Computed values

compound  space group  case  method  remark  result
Ag1 Bi2  R-3m, No. 166  -  PBE  -  c-axis resistivity scaling figure of merit (ρ0λ) 13.04 10⁻¹⁶ Ω m²
Cu2 H2 Pd1  I4/mmm, No. 139  lattice fixed to that of Li2PdH2  PBEsol  -  c-axis resistivity scaling figure of merit (ρ0λ) 31.91 10⁻¹⁶ Ω m²
Hf2ZrC3  P-3m1  -  PBEsol  -  c-axis resistivity scaling figure of merit (ρ0λ) 28.33 10⁻¹⁶ Ω m²
hexagonal close-packed Sn  -  -  PBE  -  c-axis resistivity scaling figure of merit (ρ0λ) 6.696 10⁻¹⁶ Ω m²; total energy relative to the beta-tin structure 24.03 meV per atom
Zn1 Zr2  I4/mmm, No. 139  -  PBE  doubtful  c-axis resistivity scaling figure of merit (ρ0λ) 13.21 10⁻¹⁶ Ω m²
rutile-type RuO2  -  under 4.5 GPa pressure  PBE  -  c-axis resistivity scaling figure of merit (ρ0λ) 11.58 10⁻¹⁶ Ω m²
Co1 Ru1 Si2 Zr1  I-4m2, No. 119  -  PBE  -  c-axis resistivity scaling figure of merit (ρ0λ) 9.754 10⁻¹⁶ Ω m²
Ca1 Fe2 P2  I4/mmm, No. 139  -  PBEsol  -  c-axis resistivity scaling figure of merit (ρ0λ) 12.82 10⁻¹⁶ Ω m²